Q: What does PET-MAD corrected by r2SCAN, by classical dynamics give for Na3BaYO4 (Cm, monoclinic) (element: Na, temperature: 600, vacancies: 2)?
A: The base-10 logarithm of the partial ionic conductivity of sodium at 600 K with 2% of Na sites unoccupied (value or upper bound) is -1.52 log₁₀ of S/cm and the Arrhenius barrier E_act for Na diffusion at a vacancy fraction of 2% on Na sites, by MD with a DFT-corrected force field is 0.22 eV.